Task: estimate the rev-vdW-DF2 result for the decomposition of the PF adsorbate to F and P adatoms on ruthenium (0001) (remark: this method missed its lab check).
Answer: activation barrier relative to the adsorbed reactant 0.87 eV

Q: What does scalar-relativistic r2SCAN give for a neutral Mn atom interacting with a neutral Pd atom in vacuum (lowest electronic state found, classical scattering by the repulsive part of the potential, Mn striking Pd at rest, by laboratory energy) (remark: not checked against measurements)?
A: The nuclear stopping power per unit atomic number density at 152 eV is 262 eV Å², the nuclear stopping power per unit atomic number density at 455 eV is 498 eV Å², the nuclear stopping power per unit atomic number density at 1516 eV is 936 eV Å² and the nuclear stopping power per unit atomic number density at 4549 eV is 1500 eV Å².

Task: estimate the ωB97M-V//ωB97X-D3(BJ) result for the gas-phase dissociative ionization e⁻ + OsOCl2 → OsCl2 + O⁺ + 2 e⁻ (remark: not checked against measurements).
Answer: thermochemical threshold at 0 K 19.17 eV

Q: What does LAK on r2SCAN geometries give for heavily indium-doped 3C-SiC (F-43m, doping concentration 1.8×10²¹ cm⁻³, 3.7% Si-site substitution) (periodic array of neutral dopants, at the undoped r2SCAN lattice, no spin-orbit coupling) (remark: not checked against measurements; its carriers are neither clearly free nor bound; the valence band edge is ill-defined)?
A: The calculated average energy above E_v of the dopant-induced gap band in the minority-spin channel is 0.29 eV, the calculated bottom of the in-gap minority-spin impurity band, measured from the valence band maximum is 0.03 eV, the calculated highest energy of the dopant-induced gap band in the minority spin channel with respect to the VBM is 0.53 eV, the occupancy of the minority-spin in-gap impurity band is 52 %, the percentage indium character of the dopant-induced in-gap band in the minority spin channel is 16 % and the contribution of the atoms neighboring In to the minority-spin in-gap impurity band is 36 %.

Task: estimate the transition-state theory on r2SCAN+rVV10 result for the reaction O-H* + SiMe3Cl → O-SiMe2Cl* + CH4 (first ligand exchange) on amorphous SiO2 with a surface OH concentration of 4.1 per nm² (1.45 nm² cell) (remark: this method missed its lab check on barriers; one patch of a glass that a learned potential made).
Answer: log k (base 10, s⁻¹) referenced to the adsorbed state, T = 300 °C -5.3 and log k (base 10, s⁻¹) referenced to the adsorbed state, T = 400 °C -2.8

Q: What does ωB97M-V/C-PCM//B3LYP-D4 give for the aqueous reaction SiH(SiH3)2-OH + HF (Si–O cleavage, silicon cluster model) (3 further explicit waters, etchant at 1 mol/L, associative path) (remark: this method missed its lab check; the change with temperature is unreliable)?
A: The log₁₀(k_TST/s⁻¹) per bond (80 °C, [etchant] = 1 M) is 1.3.

Q: What does RPBE on r2SCAN+rVV10 geometries give for one Mn atom on free-standing monolayer 1H-WS2 with two neighbouring empty S columns (remark: not checked against measurements; assumes that the spin changes freely)?
A: The E_b for penetration through the sheet, from the landing site is 2.57 eV.

Task: estimate the HISS result for Br substituting for O (Br_O) in alpha-aluminium oxide (space group R-3c) (net spin 1 μB at charge 0 and 0 μB at charge -1) (remark: one charge is never the lowest (negative U); such values missed their lab check).
Answer: ΔE_rel at q = 0, initial geometry q = -1 2.05 eV, Huang–Rhys factor in charge state 0, starting from the geometry of charge state -1 35, ħω_eff, charge state q = 0, along the 0/-1 configuration coordinate 53 meV, ΔE_rel at q = -1, initial geometry q = 0 1.86 eV, Huang–Rhys factor in charge state -1, starting from the geometry of charge state 0 29 and ħω_eff, charge state q = -1, along the 0/-1 configuration coordinate 58 meV

Q: What does ωB97M-V/SMD//B3LYP-D4 with no outer waters give for Ru(C6H5O2)(H2O)4²⁺ (aq) (octahedral, doublet, ligand bound by 1 phenolic O and 1 phenolic OH, protonated at coordinated phenolic O; ligand, in any protonation state: catecholate)?
A: The highest occupied molecular orbital (HOMO) energy is -8.474 eV, the orbital energy of the possibly diffuse LUMO is -1.365 eV, the implicit solvation energy is -907.9 kJ mol⁻¹ and the dipole moment relative to the centre of mass is 19.39 D.

Task: estimate the r2SCAN with HSE06 band edges result for Gd on Ge's site in zinc-blende GeSi (with the pure elements as reservoirs) (remark: not converged with the cell's size; the guest's 4f shell is frozen; not checked against measurements).
Answer: midgap formation energy 2.22 eV and defect charge state q (E_F at midgap) -1 e

Task: estimate the DFT-r2SCAN result for a N–Li defect pair (N_O–Li_i) in wurtzite zinc(II) oxide (charge 0, atom: Li with 2 O at 1.91 Å, 1 N at 1.93 Å and 6 Zn at 2.40 to 2.41 Å, part of the defect).
Answer: ground-state Bader charge of Li 0.83 e

Q: What does LAK on r2SCAN geometries give for an In atom (bonded to 6 O at 2.11 to 2.27 Å) in amorphous oxide with a metal composition of In:Ga:Zn = 2:2:1 (defect-free, quenched sample 5) (remark: such values missed their lab check, which had only other elements; a learned potential made the glass)?
A: The ¹¹⁵In NQCC (C_Q) is -129 MHz.

Task: estimate the r2SCAN+rVV10//rev-vdW-DF2 result for Mo(CO) adsorbed on the Mo(110) surface precovered with 10.7 × 10^14 N atoms/cm² (1.12 nm² cell) (remark: the same calculation in rev-vdW-DF2 missed its lab check on clean surfaces; the surface itself rearranges; the layer has a lower arrangement that the search missed).
Answer: E_form using solid Mo and CH4, H2O and H2 gases as references 1.50 eV and adsorption energy difference from the bare surface (positive if weaker) -0.41 eV

Task: estimate the harmonic transition-state theory on optB88-vdW//rev-vdW-DF2 result for CH3CH2CH2* dissociation to CH3CH2CH* + H* on Si-terminated IrSi(011) (cell axes ordered b < a < c) (remark: the same calculation in rev-vdW-DF2 missed its lab check on barriers).
Answer: 200 °C forward rate constant, log10(k/s⁻¹) 2.3, 300 °C forward rate constant, log10(k/s⁻¹) 4.2, 400 °C forward rate constant, log10(k/s⁻¹) 5.5 and log10 of the reverse rate constant in s⁻¹ at 300 °C, per site at unit coverages 9.6

Q: What does optB88-vdW//rev-vdW-DF2 give for an adlayer of Cp on Ni/Si-terminated NiSi(010) (axes b < a < c) (1.73 nm² cell) (remark: not checked against measurements)?
A: The integral formation energy per adsorbate at 0.6 nm⁻², CH4(g)/H2(g) references is 4.21 eV, the integral formation energy per adsorbate at 1.2 nm⁻², CH4(g)/H2(g) references is 4.27 eV, the integral formation energy per adsorbate at 1.7 nm⁻², CH4(g)/H2(g) references is 4.34 eV, the integral formation energy per adsorbate at 2.3 nm⁻², CH4(g)/H2(g) references is 4.48 eV, the integral formation energy per adsorbate at 2.9 nm⁻², CH4(g)/H2(g) references is 4.70 eV and the integral formation energy per adsorbate at 3.5 nm⁻², CH4(g)/H2(g) references is 4.96 eV.

Task: estimate the CCSD(T)//ωB97X-D3(BJ) result for the gas-phase dissociation GaMeBr → GaMe + Br (remark: not checked against measurements).
Answer: 0 K bond dissociation energy 2.28 eV